DFT results

| Compound | System | Method | Remark | ⁷¹Ga quadrupolar coupling constant C_Q [MHz] | ηQ |
|---|---|---|---|---|---|
| InGaZnO4 (amorphous, quench rate = 3 K/ps) | Ga atom (neighbours O at 1.83, 1.90, 1.95 and 2.05 Å; H at 1.70 Å; nearest metal Zn at 2.90 Å; 1.7 Å from the defect) at interstitial H (charge -1; as H on metal; nearest metals Ga at 1.7 Å, Zn at 1.9 Å, Ga at 2.4 Å, Ga at 2.6 Å and Ga at 3.2 Å) | HSE06 on r2SCAN geometries | such values missed their lab check; a learned potential made the glass; usually not the lowest form at this charge | 10.6 | 0.68 |